| compound | space group | case | method | remark | bulk modulus B [GPa] |
|---|---|---|---|---|---|
| WMnBa2O6 | I4/mmm, #139 | - | r2SCAN | not the ground state | 137 |
| Na2AuAsS4 | Pmn21, #31 | - | PET-OMat-S (machine-learned potential) | - | 23 |
| AuAgS | Ima2, #46 | P1 order with 50% unlike pairs | PET-OMat-S+D3(BJ) (machine-learned potential) | - | 33 |
| RhCoAl2 | Fm-3m | - | r2SCAN | - | 205 |
| Pb3Si3N8 | P-6, #174 | - | PET-OMAD-S (machine-learned potential) | - | 113 |
| InGeBi | Cm, #8 | on the lattice of InGeSb | PET-OMat-S (machine-learned potential) | - | 54 |
| Cu5Ag2 | C2/c, #15 | - | EAM (force field) | - | 112 |
| Cu2Mg2Sr | I4/mmm, #139 | - | HISS | - | 40 |
| PdPt2RhSc4 | R-3m, #166 | - | MACE-MPA-0 (machine-learned potential) | - | 126 |
| Bi3SbSTe5 | R3m, #160 | - | PET-OMat-S+D3(BJ) (machine-learned potential) | - | 34 |
| BiLuO4 | P21/c, #14 | - | PBEsol | - | 114 |
| InCaBr3 | R3m, #160 | on the lattice of CaInCl3 | PET-OMAD-S (machine-learned potential) | - | 36 |
| HfCoMnSi2 | I-4m2, #119 | - | LDA | - | 210 |
| Ge5Si3 | P-4m2, #115 | - | MACE-MPA-0 (machine-learned potential) | - | 79 |
| Pt3ScGe | P4mm, #99 | on the lattice of YPt3Ge | MACE-MPA-0 (machine-learned potential) | - | 109 |
| Sc5Fe4Cu | P4/mmm | - | PET-OMat-S (machine-learned potential) | - | 82 |
| W5Ta2Ti | Pm, #6 | - | MACE-MPA-0 (machine-learned potential) | - | 280 |
| Mg3ZnO4 | Cmmm | - | r2SCAN | - | 173 |
| CaLaZn | I4mm | - | MACE-MPA-0 (machine-learned potential) | - | 30 |
| HgAuY4 | P4/mmm, #123 | on the lattice of Y4AuZn | PBEsol | - | 65 |
| Mn23C6 | Fm-3m, #225 | at 1.5 GPa | SevenNet-l3i5 (machine-learned potential) | - | 260 |
| ZnLu2Ge2 | Immm, #71 | on the lattice of Lu2ZnSi2 | MACE-MPA-0 (machine-learned potential) | - | 117 |
| TiMo2Al2 | P4/mbm | - | SevenNet-l3i5 (machine-learned potential) | doubtful: it relaxed to a cell whose proportions differ from the given one's by over 8% | 171 |
| K2PdO2 | Immm | - | PBEsol | - | 62 |